[r²SCAN+rVV10] Pmc21 AlGaN2 (100) [wurtzite (11-20)] with a F-43m GaP (110) overlayer, coincidence cell 2: work per unit area to separate the interface into two free surfaces = 1.48 J m-2, closest atomic contact across the interface = 1.99 Å, interfacial dipole shift = 0.628 eV
[r²SCAN+rVV10] Pnma TiSi (001) with a P63/mmc Dy (0001) overlayer: work per unit area to separate the interface into two free surfaces = 3.11 J m-2, closest atomic contact across the interface = 2.87 Å, ΔΦ (Dy relative to TiSi) = -0.691 eV
[r²SCAN+rVV10] Fm-3m NbC (100) with a P-3m1 Sb2Te (0001) overlayer: work per unit area to separate the interface into two free surfaces = 0.728 J m-2, closest atomic contact across the interface = 2.96 Å, ΔΦ (Sb2Te relative to NbC) = 0.858 eV
[r²SCAN+rVV10] I222 Ag2BaSnS4 (010) with a R-3m Ba2NF (0001) overlayer: work per unit area to separate the interface into two free surfaces = 0.882 J m-2, closest atomic contact across the interface = 2.58 Å, interfacial dipole shift = -1.20 eV